Calculated properties

According to optB86b-vdW on r2SCAN geometries, a Hf(Ni) center in NiAl (nickel monoaluminide) (space group Pm-3m, cubic) (chemical potentials bounded by the elemental phases or spontaneous vacancy formation, competing compounds not considered) (remark: not checked against measurements) has a dissolution energy of Hf from bulk Hf (Ni-rich) of 2.73 eV and a dissolution energy of Hf from bulk Hf (Al-rich) of 1.67 eV.